Simulation summary

| formula | symmetry | system | functional | remark | substitutional energy [eV] |
|---|---|---|---|---|---|
| HgSTeZn | P6_3mc, no. 186 | tellurium-site iodine, 1 in 8 | r²SCAN | - | 0.28 |
| H6Na4Ru | R-3c, no. 167 | ruthenium-site rhodium, 1 in 4 | DFT-LDA | doubtful: it includes the strain energy of another functional's geometry | 0.33 |
| Ni7Sn | P-6m2 | Au substituting for Ni (site 1 of 3), 1 in 21 | HSE | doubtful | 0.04 |
| Pt2SiSr | P3_212, no. 153 | strontium-site calcium, 1 in 9 | r2SCAN+SOC | doubtful: it includes the strain energy of another functional's geometry | -0.05 |